Simulation summary

compound	symmetry	system	method	remark	result
tetragonal CrPd12Pt3	P4/mmm, No. 123	-	r²SCAN	-	Cr-site V_zz 0.64 ×10²¹ V/m²; modulus of the chromium nuclear quadrupole coupling e²Qq/h 2.32 MHz; max. NQR freq. (Cr) 1.16 MHz
WTeSe/BiTeI heterobilayer	-	-	r2SCAN+rVV10	unreliable, as it has next to no gap	interface dipole -0.016 eV
monoclinic zirconium dioxide	P21/c, No. 14	N_O–Ca_Zr complex	HSE06	the host may rearrange around Ca_Zr–N_O(0)	donor level (0/+) above E_v 2.17 eV; donor level (0/+) below E_c 3.12 eV; transition level (3-/0) above E_v 2.48 eV; transition level (3-/0) below E_c 2.81 eV
monoclinic MoO2(100) on ZnAl2O4(111)	-	-	r2SCAN+rVV10	this method failed a lab check: work of separation	interfacial work of separation 1.34 J/m^2
CuAu(101) on AlPO4(10−12) (berlinite type)	-	-	r2SCAN+rVV10 with HSE06 band edges	-	n-type Schottky barrier 3.51 eV
Ba2PtAl	R3m	-	r2SCAN+rVV10	-	ΔE_f -0.64 eV/atom
orthorhombic Sr2CaAu	Cmcm, No. 63	-	r²SCAN	-	Au-site V_zz -11.6 ×10²¹ V/m²; asymmetry parameter η of the Au EFG tensor 0.99; modulus of the gold nuclear quadrupole coupling e²Qq/h 153 MHz; max. NQR freq. (Au) 88.3 MHz
tetragonal KCuO	I4/mmm, No. 139	hole carriers	HSE06 with spin–orbit coupling	-	thermoelectric power (TEP) at room temperature with doping of 1e+18 per cubic centimetre 652 μV K⁻¹; thermoelectric power (TEP) at room temperature with doping of 1e+19 per cubic centimetre 455 μV K⁻¹; thermoelectric power (TEP) at room temperature with doping of 1e+20 per cubic centimetre 273 μV K⁻¹; thermoelectric power (TEP) at room temperature with doping of 1e+21 per cubic centimetre 142 μV K⁻¹
monoclinic Cu2P3O10	P21/m, No. 11	-	r²SCAN	-	46 component of the elastic stiffness tensor in Voigt notation 5.6 GPa
orthorhombic BaV2O6·H2O	P212121, No. 19	based on the r2SCAN crystal structure	G0W0 from r2SCAN, plus r2SCAN's shift by spin-orbit coupling	-	calculated smallest direct band-gap energy E_g,dir 5.42 eV
monoclinic Sm5Ir2	C2/c, No. 15	-	r²SCAN	-	formation energy relative to the convex hull 0.0 meV/atom; energy of formation including the spin-orbit interaction -0.641 eV/atom
B2S2O9	C2	-	r2SCAN+rVV10	-	per-axis rms displacement of B atoms from equilibrium at 0 K 0.052 Å; per-axis rms displacement of S atoms from equilibrium at 0 K 0.040 Å; per-axis rms displacement of O atoms from equilibrium at 0 K 0.056 Å
KAlH4P4O14	P-1	at 300 K	r2SCAN+rVV10	-	percent of heat-carrying phonon scattering due to four-phonon processes 8; coherences' conductivity κ_C as a percentage of total lattice thermal conductivity 12
tetragonal LaIr2B2N	I4/mmm, No. 139	-	r²SCAN	-	modulus of the iridium nuclear quadrupole coupling e²Qq/h 1049 MHz; max. NQR freq. (Ir) 524 MHz; B-site V_zz -0.64 ×10²¹ V/m²; modulus of the boron nuclear quadrupole coupling e²Qq/h 0.632 MHz; max. NQR freq. (B) 0.316 MHz
orthorhombic Ta2RhAu	Pmmm, No. 47	-	r²SCAN	-	asymmetry parameter η of the Ta EFG tensor 0.50
monoclinic Ni4RuPt3	C2/m, No. 12	-	r2SCAN with spin–orbit coupling	-	local orbital moment on Ru with [1 0 0.72] as the spin quantisation axis 0.092 μ_B; orbital moment μ_L of Ru for b-axis magnetisation 0.071 μ_B